Task: estimate the PBE result for MgZnSe2 [P4/mmm] (applied [110]–[001] shear of +4.5%).
Answer: strain energy per atom 4.909 meV per atom and shearing stress 1.726 GPa